Calculated properties

Calculations on PdNiVTi5 (No. 25) (+3% biaxial strain in the (100) plane) with rVV10 yield a density of states within about 0.2 eV of the Fermi energy of 1.234 states/eV per atom.

Calculations on FeMn2Si (No. 47) with RPA@PBEsol (remark: doubtful: it includes the strain energy of another functional's geometry) yield a formation energy from the elements of -0.20 eV/atom.

With DFT-HSE06, we obtain for Au2SrBa (No. 123) a calculated electronic band gap of 0.00 eV.

With DFT-PBEsol, we obtain for LaAcK2O4 (No. 10) an incompressibility of 66 GPa.